DFT results

With CCSD(T)//ωB97X-D3(BJ), we obtain for the gas-phase ion-pair formation e⁻ + AlH(iPr) → AlH⁻ + iPr⁺ + e⁻ (remark: not checked against measurements) a thermodynamic energy threshold E_thr at 0 K of 8.70 eV.

With r2SCAN-D4//ωB97X-D3(BJ), we obtain for the gas-phase dissociative ionization e⁻ + BH2(OiPr) → BH(OiPr)⁺ + H + 2 e⁻ (remark: not checked against measurements) a thermodynamic energy threshold E_thr at 0 K of 10.36 eV.

With r2SCAN-D4//ωB97X-D3(BJ), we obtain for the gas-phase dissociative ionization e⁻ + GaMe(OAc) → GaMe + OAc⁺ (rearranged) + 2 e⁻ (remark: not checked against measurements) a thermodynamic energy threshold E_thr at 0 K of 11.04 eV.

With B2GP-PLYP-D3(BJ)//ωB97X-D3(BJ), we obtain for the reaction GaFCl(g) + e⁻ → GaF⁺(g) + Cl⁻(g) + e⁻ (remark: not checked against measurements) a thermodynamic energy threshold E_thr at 0 K of 8.85 eV.

With ωB97M-V//ωB97X-D3(BJ), we obtain for the gas-phase dissociative electron attachment e⁻ + InMe(OH)2 → In(OH)2 + CH3⁻ (remark: not checked against measurements) a thermodynamic energy threshold E_thr at 0 K of 2.64 eV.

Calculations on the reaction MoO₂(OH)₂(g) + e⁻ → MoO(OH)₂⁺(g) + O(g) + 2e⁻ with CCSD(T)//ωB97X-D3(BJ) (remark: not checked against measurements; some of this molecule's thresholds have a large triples correction) yield a thermodynamic energy threshold E_thr at 0 K of 14.53 eV.

With PBE0-D3(BJ)//ωB97X-D3(BJ), we obtain for the gas-phase ion-pair formation e⁻ + SbMe2(NCO) → SbMe(NCO)⁺ + CH3⁻ + e⁻ (remark: not checked against measurements) a thermodynamic energy threshold E_thr at 0 K of 10.32 eV.

Calculations on the gas-phase dissociative ionization e⁻ + SiH3Br → SiH2Br⁺ + H + 2 e⁻ with CCSD(T)//ωB97X-D3(BJ) (remark: not checked against measurements) yield a thermodynamic energy threshold E_thr at 0 K of 11.63 eV.

Calculations on the gas-phase dissociative electron attachment e⁻ + ZrEtCl2 → ZrCl2 + C2H5⁻ with PBE0-D3(BJ)//ωB97X-D3(BJ) (remark: not checked against measurements) yield a thermodynamic energy threshold E_thr at 0 K of 3.33 eV.

With ωB97M-V//ωB97X-D3(BJ), we obtain for F atom elimination upon electron attachment to isolated BF(NH₃) yielding B(NH₃)⁻ as fragments held weakly together (remark: not checked against measurements) a thermodynamic energy threshold E_thr at 0 K of 3.63 eV.

With B2GP-PLYP-D3(BJ)//ωB97X-D3(BJ), we obtain for the gas-phase dissociative ionization e⁻ + BCl(OiPr) → B(OiPr)⁺ + Cl + 2 e⁻ (remark: not checked against measurements) a thermodynamic energy threshold E_thr at 0 K of 11.58 eV.

Calculations on the O-loss channel forming W(OH)⁻ in DEA to gaseous WO(OH) with r2SCAN-D4//ωB97X-D3(BJ) (remark: not checked against measurements) yield a thermodynamic energy threshold E_thr at 0 K of 7.13 eV.

With ωB97M-V//ωB97X-D3(BJ), we obtain for the gas-phase dissociative ionization e⁻ + GaCl(NEt2) → Ga(NEt2) + Cl⁺ + 2 e⁻ (remark: not checked against measurements) a thermodynamic energy threshold E_thr at 0 K of 15.42 eV.

Calculations on Cl⁻ production by DEA to gas-phase CoCl₂(PH₃) with CoCl(PH₃) as the neutral fragment with CCSD(T)//ωB97X-D3(BJ) (remark: not checked against measurements) yield a thermodynamic energy threshold E_thr at 0 K of -0.08 eV.

With r2SCAN-D4//ωB97X-D3(BJ), we obtain for the gas-phase dissociative ionization e⁻ + Ga(acac) → Ga + acac⁺ (rearranged) + 2 e⁻ (acac: acetylacetonato) (remark: not checked against measurements) a thermodynamic energy threshold E_thr at 0 K of 12.75 eV.

With r2SCAN-D4//ωB97X-D3(BJ), we obtain for Cl⁻ production by DEA to gas-phase TiCl₃(OSiH₃) with TiCl₂(OSiH₃) as the neutral fragment (remark: not checked against measurements) a thermodynamic energy threshold E_thr at 0 K of 0.70 eV.

Calculations on the gas-phase dissociative electron attachment e⁻ + SnCl2(OiPr) → SnCl(OiPr) + Cl⁻ with ωB97M-V//ωB97X-D3(BJ) (remark: not checked against measurements) yield a thermodynamic energy threshold E_thr at 0 K of -1.77 eV.

With PBE0-D3(BJ)//ωB97X-D3(BJ), we obtain for electron-impact cracking of Sc(OH)₃ gas to Sc(OH)₂⁺ + OH + 2e⁻ (remark: not checked against measurements) a thermodynamic energy threshold E_thr at 0 K of 11.24 eV.

Calculations on the gas-phase dissociative ionization e⁻ + TiCl3(OPh) → TiCl2(OPh) + Cl⁺ + 2 e⁻ with B2GP-PLYP-D3(BJ)//ωB97X-D3(BJ) (remark: not checked against measurements) yield a thermodynamic energy threshold E_thr at 0 K of 17.01 eV.

Calculations on the gas-phase dissociative electron attachment e⁻ + CF2ClI → CFClI⁻ + F with B2GP-PLYP-D3(BJ)//ωB97X-D3(BJ) (remark: not checked against measurements) yield a thermodynamic energy threshold E_thr at 0 K of 2.47 eV.

Calculations on dissociative electron ionisation of an isolated OF molecule into O⁺, neutral F and 2 outgoing electrons with r2SCAN-D4//ωB97X-D3(BJ) (remark: not checked against measurements) yield a thermodynamic energy threshold E_thr at 0 K of 16.14 eV.

Calculations on the gas-phase ion-pair formation e⁻ + GeMe3(SiCl3) → GeMe3⁺ + SiCl3⁻ + e⁻ with r2SCAN-D4//ωB97X-D3(BJ) (remark: not checked against measurements) yield a thermodynamic energy threshold E_thr at 0 K of 6.79 eV.

With PBE0-D3(BJ)//ωB97X-D3(BJ), we obtain for the reaction GaClI(g) + e⁻ → GaCl⁺(g) + I(g) + 2e⁻ (remark: not checked against measurements) a thermodynamic energy threshold E_thr at 0 K of 10.85 eV.

Calculations on the gas-phase dissociative electron attachment e⁻ + Si(OEt) → Si⁻ + OEt with B2GP-PLYP-D3(BJ)//ωB97X-D3(BJ) (remark: not checked against measurements; a structure keeps a stray imaginary mode) yield a thermodynamic energy threshold E_thr at 0 K of 3.30 eV.